DFT results

1. LiCuPo in F-43m: r²SCAN ΔHf -0.43 eV per atom
2. NiGa12O19 in R-3, temperature: 300: GGA-PBEsol (remark: without scattering by spins) phonon thermal conductivity κph in the best heat-conducting direction at 300 K (Boltzmann transport, PBEsol functional) 7.43 W/m·K, κl,avg (300 K, isotopically pure, BTE, PBEsol) 6.79 W/m·K, κ_lat (a axis, 300 K, PBEsol BTE) 6.43 W/m·K, κL along b at 300 K (BTE, PBEsol) 6.43 W/m·K, κ_lat,c (300 K, BTE, PBEsol) 7.43 W/m·K
3. CuB6Se2 in C2/c: HSE calculated energy band gap 1.55 eV
4. NF3 (nitrogen trifluoride) in Pa-3: r2SCAN+rVV10 mass density 2.16 g cm⁻³, E_coh 2.43 eV per atom
5. MgBe4Se5 in I-4: r²SCAN average volume per atom 18.8 Å^3/atom
6. Ta9VO25 in I-4: r2SCAN+U average volume per atom 13.5 Å^3/atom
7. Be4Al in I4/m: r²SCAN net magnetization 0.00 μ_B/atom
8. CdZnS4 in P21/c, (100) surface: r²SCAN γ_surf 0.35 J/m²
9. TaAs in P-6m2, wavelength: 1240, thickness: 10: r2SCAN+rVV10, for the best-conducting or the mean polarisation (remark: above a zero of ε1 at 0.33 eV that is too damped to count) energy of the first plasmon for the polarisation of highest conductivity or averaged over polarisations 21.19 eV
10. Gd2CrTaO7 in Imma: r2SCAN+U B0 193 GPa
11. Nb3Cu in P4/nmm: r²SCAN net magnetization 0.00 μ_B/atom
12. Nb3Au in Pm-3m: r²SCAN ΔHf -0.03 eV per atom
13. CaAg2Si2 in I4/mmm: r²SCAN B0 84 GPa
14. KBi(IO3)3(OH) in P-1: r2SCANh total (electronic + ionic) dielectric constant 11.7
15. PtZn4 in I4/m, start: PBEsol: G0W0@PBEsol excited-electron lifetime at 2 eV from one-shot GW on top of PBEsol 14.6 fs, hot-electron inelastic scattering length at 2 eV by G0W0 starting from PBEsol 15.4 nm, quasihole lifetime at 2 eV from one-shot GW on top of PBEsol 12.8 fs, hot-hole inelastic scattering length at 2 eV by G0W0 starting from PBEsol 7.9 nm, hot-electron inelastic scattering length at 5 eV by G0W0 starting from PBEsol 3.8 nm
16. Cs6Cu2Si2PoTe7 in P21: HSE ΔHf -0.76 eV per atom